Computed values

CsMoSe$_2$ [Immm] by DFT-r2SCAN → mean atomic volume 33.9 Å3/atom
Na2NiFeO4 [P2/c] by DFT-r2SCAN (remark: the magnetic order is undecided) → site magnetic moment (max.) 3.88 Bohr magnetons, magnetic polarization J 0.00 T, energy of the lowest non-ferromagnetic order relative to the ferromagnetic state -20 meV per magnetic atom
CrMoCl$_4$F$_2$ [P4/m] by DFT-r2SCAN → magnetic polarization (J = μ_0M) from r2SCAN 0.00 T
Li$_3$NbS$_4$ [I-43m] by HSEsol → theoretical band gap E$_g$ 2.22 eV
MnTcBr$_6$ [R-3] by r²SCAN+U+rVV10 → site magnetic moment (max.) 4.51 Bohr magnetons, magnetic polarization J 0.11 T, energy of the lowest non-ferromagnetic order relative to the ferromagnetic state -52 meV per magnetic atom
potassium tetrafluorocobaltate(II) (K$_2$CoF$_4$) [I4/mmm] by r²SCAN+U → mean atomic volume 18.1 Å3/atom
thallium tetrathiophosphate (Tl$_3$PS$_4$) [I-43m] by DFT-HSE06 → theoretical smallest direct band-gap energy E$_g$,dir 2.44 eV [observed: Tl3PS4 (Pnma): band gap = 2.2 eV (from P K emission and absorption edges, error 0.3 eV, X-ray emission and absorption)]
LiZnGaSe3 [Cm] by DFT-r2SCAN → crystallographic density D$_x$ 4.54 g cm⁻³, energy relative to the most stable decomposition products 17 meV atom⁻¹, crystal binding energy relative to isolated atoms 3.22 eV/atom
B₂ErRh₃ [P6/mmm] by DFT-PBE → formation enthalpy -0.72 eV/atom
Hf$_3$Fe$_2$H$_8$ [Cmmm] by DFT-r2SCAN → formation enthalpy -0.32 eV/atom
CaAu [Cmcm] by DFT-r2SCAN → incompressibility 53 GPa
Mg$_2$MnO$_4$ [Cmmm] by r²SCAN+U → site magnetic moment (max.) 2.65 Bohr magnetons, magnetic polarization J 0.00 T, energy of the lowest non-ferromagnetic order relative to the ferromagnetic state -2.1 meV per magnetic atom
As$_4$O$_9$ [R-3m] by r²SCANh → theoretical band gap E$_g$ 4.22 eV
AgGaAl$_2$O$_5$ [P3m1] by DFT-HSE06 → total magnetic moment per atom 0.00 Bohr magnetons per atom
CaU$_3$N$_6$ [P-3m1] by DFT-r2SCAN → mean atomic volume 13.6 Å3/atom
La$_6$Mn$_4$P$_4$O$_7$ [P-4m2] by DFT-HSE06 → formation enthalpy -2.45 eV/atom
CuIn$_3$As$_2$Se$_2$ [Pm] by r²SCAN+rVV10 → formation enthalpy -0.43 eV/atom
Mn$_3$AsTe$_2$ [R-3m], transition: Curie by r²SCAN linear response, Monte Carlo → Curie temperature from linear-response exchange parameters 487 K
CsK3F4 [I-43m] by DFT-HSE06 → theoretical smallest direct band-gap energy E$_g$,dir 7.70 eV, crystallographic density D$_x$ 3.15 g cm⁻³, energy relative to the most stable decomposition products 20 meV atom⁻¹
ScRu$_2$Be$_3$ [P6/mmm] by DFT-PBE → crystallographic density D$_x$ 5.93 g cm⁻³, crystal binding energy relative to isolated atoms 5.11 eV/atom, density of states at the Fermi level 0.62 per eV per atom
EuSnP [P4/nmm] by DFT-r2SCAN → crystallographic density D$_x$ 6.30 g cm⁻³, energy relative to the most stable decomposition products -59 meV atom⁻¹, crystal binding energy relative to isolated atoms 3.89 eV/atom, density of states at the Fermi level 0.59 per eV per atom
Ta$_{16}$PdSe$_2$ [I4/mmm], no spin by r²SCAN+rVV10 → mean atomic volume 18.0 Å3/atom
Pr$_2$Lu$_4$O$_9$ [Cm] by DFT-PBEsol → crystallographic density D$_x$ 9.04 g cm⁻³
LiLaTc$_2$O$_6$ [R-3] by DFT-r2SCAN → total magnetic moment per atom 0.00 Bohr magnetons per atom